Simulation summary

Cu2Mg(PO4)2 [P1, no. 1]; r2SCAN+U; calculated min. direct gap: 2.17 eV
Mn2CrV3(PO4)6 [P1, no. 1]; r2SCAN+U; calculated min. direct gap: 0.47 eV
PrSbO4 [P21/c]; hybrid DFT (HSE06) (remark: 4f levels left out); calculated min. direct gap: 4.98 eV; calculated fundamental gap including spin–orbit effects: 4.97 eV; calculated direct band gap with SOC: 4.97 eV
Ca3BiP [C2/m, no. 12]; hybrid DFT (HSE06); calculated min. direct gap: 1.51 eV; calculated fundamental gap including spin–orbit effects: 0.96 eV; calculated direct band gap with SOC: 1.29 eV
MnFe2(PO4)2·2H2O [P-1, no. 2]; hybrid DFT (HSE06); calculated min. direct gap: 4.10 eV
ZrS2I2 [P-1]; hybrid DFT (HSE06); calculated min. direct gap: 2.08 eV; calculated fundamental gap including spin–orbit effects: 1.99 eV; calculated direct band gap with SOC: 2.04 eV
Cs3Mo2O6F3 [P6_3/mmc, no. 194]; hybrid DFT (HSE06); calculated min. direct gap: 5.70 eV; calculated fundamental gap including spin–orbit effects: 5.69 eV
ZnSbF5 [Cc, no. 9]; hybrid DFT (HSE06); calculated min. direct gap: 5.46 eV; calculated fundamental gap including spin–orbit effects: 5.35 eV; calculated direct band gap with SOC: 5.44 eV
Ag(C6H4N2)2(NO3) [C2, no. 5]; hybrid DFT (HSE06); calculated min. direct gap: 3.12 eV; calculated fundamental gap including spin–orbit effects: 3.10 eV
SrBiO3 [C2/m, no. 12]; hybrid DFT (HSE06); calculated min. direct gap: 1.92 eV; calculated fundamental gap including spin–orbit effects: 0.97 eV; calculated direct band gap with SOC: 1.85 eV
SrCaAl4O8 [Imm2, no. 44]; DFT (r2SCAN); calculated min. direct gap: 5.33 eV
SrCaCl2F2 [P4/nmm, no. 129]; hybrid DFT (HSE06); calculated min. direct gap: 6.95 eV; calculated fundamental gap including spin–orbit effects: 6.91 eV